- zincblende zinc monosulfide (F-43m): WC (remark: doubtful: the k-mesh, or the interpolation on it, may be too coarse) relative energy E_rel vs. the P63mc (form 1) polymorph -1.20 meV atom⁻¹
- 4H-carborundum, initially P63mc, polymorph 2: GGA-PBEsol relative energy E_rel vs. the P63mc (form 1) polymorph -0.12 meV atom⁻¹